formula, symmetry, method, result
monoclinic Rb₂Sb₄S₇, P2₁/c, r²SCAN+rVV10, "band centre from the valence band top (filled shells, S 3p) -2.20 eV"
monoclinic Rb₂CaNp₃O₁₂, C2/m, DFT (r2SCAN), net spin moment (with spin-orbit coupling) 0.89 μB per formula unit